Simulation summary

We ran DFT (r2SCAN) on CaAl2S4 [I422] and found that its density ρ is 2.39 g/cm^3, its E_compound − E_competing phases is 41 meV atom⁻¹ and its cohesive energy E_c is 4.61 eV/atom.
When Ba8 Cu1 O24 W3 Y4 [I4/mmm, tetragonal] is calculated with r²SCAN+U, the density ρ is 6.80 g/cm^3 and the E_compound − E_competing phases is 19 meV atom⁻¹.
When LaRuInH2 [P63/mmc] is calculated with DFT (r2SCAN), the density ρ is 7.41 g/cm^3, the E_compound − E_competing phases is 50 meV atom⁻¹, the cohesive energy E_c is 3.94 eV/atom and the D(E_F) is 0.43 per eV per atom.
When the nickel platinum telluride Ni7Pt4Te [I4/mmm, tetragonal] is calculated with DFT (r2SCAN), the density ρ is 12.80 g/cm^3, the E_compound − E_competing phases is 43 meV atom⁻¹, the cohesive energy E_c is 4.90 eV/atom and the D(E_F) is 0.97 per eV per atom.
When the copper tantalum oxide Cu9Ta8O24 [C2/m, monoclinic] is calculated with DFT (r2SCAN), the density ρ is 7.11 g/cm^3, the E_compound − E_competing phases is 80 meV atom⁻¹, the cohesive energy E_c is 6.25 eV/atom and the D(E_F) is 0.17 per eV per atom.
We ran DFT (r2SCAN) on ScZrGe2 [Cmcm] and found that its density ρ is 5.89 g/cm^3, its E_compound − E_competing phases is 30 meV atom⁻¹, its cohesive energy E_c is 5.22 eV/atom and its D(E_F) is 0.35 per eV per atom.
When AgZn3GaS5 [P1] is calculated with DFT (r2SCAN), the density ρ is 4.36 g/cm^3, the E_compound − E_competing phases is 13 meV atom⁻¹ and the cohesive energy E_c is 3.32 eV/atom.
When C1 Ge4 Ni16 Si4 [Cm, monoclinic] (treated as non-magnetic) is calculated with DFT (r2SCAN), the density ρ is 8.13 g/cm^3, the cohesive energy E_c is 4.90 eV/atom and the D(E_F) is 0.486 per eV per atom.
When Ag11 Cu4 Sb1 Ta4 Te20 [P-4, tetragonal] is calculated with r²SCAN+rVV10, the density ρ is 6.78 g/cm^3, the E_compound − E_competing phases is 46 meV atom⁻¹, the cohesive energy E_c is 3.61 eV/atom and the D(E_F) is 0.33 per eV per atom.
When F2 La2 O1 Se1 [P6_3/m, hexagonal] is calculated with DFT (r2SCAN), the density ρ is 5.96 g/cm^3, the E_compound − E_competing phases is -14 meV atom⁻¹ and the cohesive energy E_c is 6.28 eV/atom.
We ran DFT (r2SCAN) on the lanthanum gold oxide LaAu3O6 [C2/c, monoclinic] and found that its density ρ is 9.40 g/cm^3, its E_compound − E_competing phases is -19 meV atom⁻¹ and its cohesive energy E_c is 4.26 eV/atom.
We ran r²SCAN+U on Cs4 Fe5 Ge7 O24 [P-1, triclinic] and found that its density ρ is 3.94 g/cm^3 and its E_compound − E_competing phases is 28 meV atom⁻¹.